We ran CCSD(T)//ωB97X-D3(BJ) on the gas-phase ion-pair formation e⁻ + i-C4H10 → tBu⁺ + H⁻ + e⁻ (parent molecule: isobutane) (remark: not checked against measurements) and found that its thermodynamic threshold energy at 0 K is 10.18 eV.
We ran r2SCAN-D4//ωB97X-D3(BJ) on gas-phase negative ion formation via e⁻ + CHF2Cl → CF2Cl⁻ + H (remark: not checked against measurements) and found that its thermodynamic threshold energy at 0 K is 2.18 eV.
We ran ωB97M-V//ωB97X-D3(BJ) on the gas-phase dissociative electron attachment e⁻ + Hf(iPr)(OMe)3 → Hf(iPr)(OMe)2 + OCH3⁻ (remark: not checked against measurements) and found that its thermodynamic threshold energy at 0 K is 3.94 eV.
We ran CCSD(T)//ωB97X-D3(BJ) on the gas-phase dissociative electron attachment e⁻ + SiMe3Et → SiMe2Et + CH3⁻ (remark: not checked against measurements) and found that its thermodynamic threshold energy at 0 K is 3.88 eV.